Computed values

compound & symmetry & system & theory & elastic strain energy [meV/atom] & mean biaxial stress (tension positive) [GPa] \\
\hline
rhombohedral Bi$_{2}$TeI & R$\bar{3}$m & -0.8% biaxial strain in the (0001) plane & SevenNet-l3i5+D3(BJ) (machine-learned potential) & 0.563 & -0.310 \\